a-Si0.79Ta0.21O2.105
functional: HSE06
remark: a learned potential made the glass
computed electronic band gap taking tail states into account: 5.29 eV

a-Si0.89Mg0.11O1.89
functional: HSE06
remark: a learned potential made the glass
computed electronic band gap taking tail states into account: 5.89 eV

a-SiSrOxNy (Si:Sr = 51:49, O:N = 83:17)
functional: HSE06
remark: a learned potential made the glass
computed electronic band gap taking tail states into account: 4.18 eV

a-Al0.5Si0.25Ta0.25O1.875
functional: HSE06
remark: a learned potential made the glass
computed electronic band gap taking tail states into account: 4.99 eV

a-Si0.84Sr0.16O1.84
functional: HSE06
remark: a learned potential made the glass
computed electronic band gap taking tail states into account: 5.26 eV

a-Si0.63Al0.3Y0.07O1.815
functional: HSE06
remark: a learned potential made the glass
computed electronic band gap taking tail states into account: 5.83 eV

a-Si0.39Y0.39Ta0.22O1.915
functional: HSE06
remark: a learned potential made the glass
computed electronic band gap taking tail states into account: 5.19 eV

amorphous Mg48Si44Ti8 oxynitride with 17% N
functional: r2SCAN
remark: a learned potential made the glass
computed electronic band gap taking tail states into account: 2.57 eV

a-Si0.59Y0.41O1.795
functional: HSE06
remark: a learned potential made the glass
computed electronic band gap taking tail states into account: 5.87 eV

a-Si0.79Mg0.21O1.79
functional: HSE06
remark: a learned potential made the glass
computed electronic band gap taking tail states into account: 5.55 eV

a-SiScOxNy (Si:Sc = 81:19, O:N = 91:9)
functional: HSE06
remark: a learned potential made the glass
computed electronic band gap taking tail states into account: 5.01 eV

a-Mg0.46Si0.42La0.12O1.48
functional: HSE06
remark: a learned potential made the glass
computed electronic band gap taking tail states into account: 5.53 eV

amorphous Si60Al24Ti10La6 oxide
functional: HSE06
remark: a learned potential made the glass
computed electronic band gap taking tail states into account: 4.57 eV

a-Si0.64Ta0.36O2.18
functional: HSE06
remark: a learned potential made the glass
computed electronic band gap taking tail states into account: 5.26 eV

amorphous Si54Sr33Al13 oxide
functional: HSE06
remark: a learned potential made the glass
computed electronic band gap taking tail states into account: 5.27 eV

a-Al0.55Y0.21Ta0.15Si0.09O1.695
functional: HSE06
remark: a learned potential made the glass
computed electronic band gap taking tail states into account: 5.21 eV

amorphous Mg50Si40Al10 oxide
functional: HSE06
remark: a learned potential made the glass
computed electronic band gap taking tail states into account: 5.30 eV

amorphous La48Si47Ti5 oxynitride with 10% N
functional: HSE06
remark: a learned potential made the glass
computed electronic band gap taking tail states into account: 4.48 eV

a-Si0.65La0.18Al0.17O1.825
functional: HSE06
remark: a learned potential made the glass
computed electronic band gap taking tail states into account: 5.82 eV

a-Al0.75Si0.25O1.625
functional: HSE06
remark: a learned potential made the glass
computed electronic band gap taking tail states into account: 5.46 eV

a-SiAlOxNy (Si:Al = 64:36, O:N = 63:37)
functional: HSE06
remark: a learned potential made the glass
computed electronic band gap taking tail states into account: 4.52 eV

a-SiScYOxNy (Si:Sc:Y = 65:29:6, O:N = 94:6)
functional: HSE06
remark: a learned potential made the glass
computed electronic band gap taking tail states into account: 4.93 eV

a-SiAlYOxNy (Si:Al:Y = 52:30:18, O:N = 78:22)
functional: HSE06
remark: a learned potential made the glass
computed electronic band gap taking tail states into account: 4.86 eV

a-SiOxNy (O:N = 72:28)
functional: HSE06
remark: a learned potential made the glass
computed electronic band gap taking tail states into account: 4.52 eV

a-La0.5Al0.28Si0.22O1.61
functional: HSE06
remark: a learned potential made the glass
computed electronic band gap taking tail states into account: 5.45 eV

a-Al0.5Si0.3Ta0.2O1.85
functional: HSE06
remark: a learned potential made the glass
computed electronic band gap taking tail states into account: 5.02 eV

amorphous TiO2-doped SiO2 (5 mol% TiO2)
functional: r2SCAN
remark: a learned potential made the glass
computed electronic band gap taking tail states into account: 4.35 eV

a-Si0.6La0.25Al0.15O1.8
functional: HSE06
remark: a learned potential made the glass
computed electronic band gap taking tail states into account: 5.75 eV

amorphous Si83Al17 oxide
functional: HSE06
remark: a learned potential made the glass
computed electronic band gap taking tail states into account: 6.05 eV

a-Si0.88La0.12O1.94
functional: HSE06
remark: a learned potential made the glass
computed electronic band gap taking tail states into account: 5.87 eV

amorphous Al66Y34 oxide
functional: HSE06
remark: a learned potential made the glass
computed electronic band gap taking tail states into account: 5.27 eV